DFT results

SOGGA predicts that an Al1 Mg2 Na1 Se4(100) slab (I$\bar{4}$2m) (12.6 Å film) has an ionization potential of 5.55 eV.
PET-OMat-S (machine-learned potential) gives an iron substitutional on nickel in B1 La1 Ni1 Rh2 (P2/m) (1 in 6) a substitution energy of 0.93 eV.
DFT-PBEsol predicts that a (001) film of Au3Ag4 (about 12 Å thick, with Pd for the outermost Ag) has a density of states within about 0.2 eV of the Fermi level of 0.344 states/eV per atom.
DFT-PBEsol gives a (001) film of CsAgCl2 (about 11 Å thick, with Cu for the outermost Ag) an electron affinity of 2.58 eV.